Simulation summary

Cd3ZnS2Te2 (P3m1) (1.5 GPa) was studied in DFT (PBEsol), where its volume equals 27.0 Å³/atom. YScCu2Te4 (P2/m) was studied in optPBE-vdW, where its energy of formation equals -0.85 eV/atom. Within DFT (PBEsol), HgIn4P4Se (R3m) (remark: without LO-TO splitting) is found to have a top optical phonon of 323 cm-1. Within Tersoff (force field), Ge5Si3 (R3m) (-1.2% uniaxial strain along [11-20]) (remark: without LO-TO splitting) is found to have a top optical phonon of 445 cm-1. Mg3Ir2RhSn3 (P-62m) (on the lattice of Mg3Ir2RhGa3) was studied in DFT (r2SCAN), where its phonon-limited resistivity at 300 K equals 12.8 μΩ cm. Cu2Te2Se (C2/m) (keeping the Ag2Te2Se lattice) was studied in hybrid DFT (HSE06), where its theoretical band gap equals 0.00 eV. Within PBEsol+DMFT, Hf4Fe (I4/m) (6 GPa) is found to have a largest lasting moment of a d shell in the paramagnet of 0.383 μB, a largest instantaneous moment of a d shell of 1.706 μB and a mass enhancement of the quasiparticles of 1.188. In4Se2S (R-3m) (1.5 GPa) was studied in rVV10, where its density of states within about 0.2 eV of the Fermi level equals 0.432 states/eV per atom. Within DFT (PBEsol), MgAg2Al2 (C2/m) (4.5 GPa) is found to have a density of states within about 0.2 eV of the Fermi level of 0.243 states/eV per atom. Within DFT (r2SCAN), Ga2Al2BAs5 (R3m) ((10-10) in-plane biaxial strain of +1.5%) is found to have a lattice constant c of 48.68 Å, a density of 4.470 g/cm³, a mean distance to the nearest neighbour of 2.342 Å, a shortest distance from As to its first shell of neighbours of 2.080 Å, a longest distance from As to its first shell of neighbours of 2.500 Å and a strain normal to the (10-10) plane of -0.875 %. ZrTiSi (P4/nmm) was studied in WC, where its density of states within about 0.2 eV of the Fermi level equals 0.879 states/eV per atom. Within r²SCAN+D3(BJ)-ATM, TiGeO4 (I4_1/a) is found to have a static permittivity of 27.1. Ba3HfZrTiO9 (P3m1) (+2% biaxial strain in the (0001) plane) was studied in M06-SX, where its theoretical smallest direct gap equals 4.637 eV. Within hybrid DFT (HSE06), PdGaSn (F-43m) (remark: without LO-TO splitting) is found to have a top optical phonon of 163 cm-1. Cd3PBrI2 (Pm) (+0.75% uniaxial strain along [010]) was studied in hybrid DFT (HSE06), where its theoretical smallest direct gap equals 2.166 eV. Ti2N2O (C2/m) (keeping the Hf2N2O lattice) was studied in DFT (PBEsol), where its lowest optical phonon at the zone centre (negative if imaginary) equals -211.5 cm⁻¹. Within PET-OMat-S (machine-learned potential), MgZn2Be3As3H3 (R3) is found to have a highest zone-centre vibration of the computed cell of 1555 cm⁻¹. MgSnPAs (R3m) (keeping the CdSnPAs lattice) was studied in DFT (PBEsol), where its theoretical band gap equals 0.00 eV. Within B1WC, NaLuO2 (P6_3/mmc) (+2% uniaxial strain parallel to [1-100]) is found to have a theoretical band gap of 4.89 eV. Within DFT (r2SCAN), TiSnTe (P4/nmm) (keeping the ZrSnTe lattice) is found to have a theoretical band gap of 0.00 eV. Within hybrid DFT (HSE06), Ga2PN (P4/mmm) ((001) in-plane biaxial strain of +1.2%) is found to have a theoretical band gap of 0.00 eV. Within HLE16, BaMg2S3 (Immm) is found to have a hole mass (harmonic mean over directions) of 0.695 m_e. CaMgAgEu (F-43m) was studied in SOGGA (remark: not the ground state), where its energy of formation equals -0.12 eV/atom. Within DFT (r2SCAN), Ba2ZnAl7 (P-4m2) is found to have an energy of formation of -0.28 eV/atom. Within DFT (PBEsol), ZrPtSi2 (R-3m) is found to have a lowest optical phonon at the zone centre (negative if imaginary) of 128.1 cm⁻¹, a resistivity from phonons at 300 K (in the basal plane) of 22.51 μΩ cm, a resistivity from phonons at 300 K (along c) of 17.71 μΩ cm, an electron-phonon coupling constant λ of 0.286 and an electrons' mean free path at 300 K of 11.66 nm. Within DFT (r2SCAN), LaCu2InO4 (P-3m1) ((0001) in-plane biaxial strain of -3%) is found to have a volume of 15.4 Å³/atom. IrCuZnSn (I-4m2) was studied in hybrid DFT (HSE06), where its elastic constant C13 equals 130.1 GPa, its elastic constant C33 equals 255.1 GPa, its elastic constant C44 equals 77.35 GPa, its Poisson's ratio (Hill average) equals 0.323, its longitudinal speed of sound in a polycrystal equals 4.525 km/s and its transverse speed of sound in a polycrystal equals 2.313 km/s. CrB-type NbB (Cmcm) was studied in hybrid DFT (HSE06) (remark: without LO-TO splitting), where its top optical phonon equals 608 cm-1. Ba4N2HI (R-3m) (+0.75% uniaxial strain along [0001]) was studied in AM05, where its volume equals 27.6 Å³/atom. YIn2Al (P4/mmm) was studied in hybrid DFT (HSE06), where its lowest optical phonon at the zone centre (negative if imaginary) equals 93.76 cm⁻¹. Within DFT (r2SCAN), InCu3S2 (C2/m) is found to have a volume of 17.9 Å³/atom. Within DD-RSH-CAM, tetragonal CHN (I4mm) (4.5 GPa) is found to have a theoretical band gap of 9.93 eV.